Calculated properties

* GdScCu₂O₂Te₂ (space group P4mm): DFT-PBEsol lowest zone-center optical phonon frequency (negative if imaginary) 49.54 cm-1
* Rh₂PdAuNi₄Ge₄ (space group I4mm), under biaxial strain of +0.8% in the (001) plane: DFT-PBEsol lowest zone-center optical phonon frequency (negative if imaginary) 64.59 cm-1
* BaSbO₃ (space group R3̄), under biaxial strain of -1.5% in the (112̄0) plane: DFT-HSE06 lowest zone-center optical phonon frequency (negative if imaginary) 46.54 cm-1
* HfPtSSe₃ (space group P3m1), P = 3 GPa: r2SCAN+D3(BJ) lowest zone-center optical phonon frequency (negative if imaginary) 33.69 cm-1
* ordered GaTe₀.₇₅Se₀.₂₅ (space group Pm): rVV10 lowest zone-center optical phonon frequency (negative if imaginary) 45.44 cm-1
* InB₃Sb₂As₂ (space group Amm2): DFT-HSE06 lowest zone-center optical phonon frequency (negative if imaginary) -44.27 cm-1
* V₄InZnC₂ (space group P6̄m2): MACE-MPA-0 (machine-learned potential) lowest zone-center optical phonon frequency (negative if imaginary) 69.71 cm-1
* 2H-NbS₂, +1% [112̄0] uniaxial strain: rVV10 lowest zone-center optical phonon frequency (negative if imaginary) 32.32 cm-1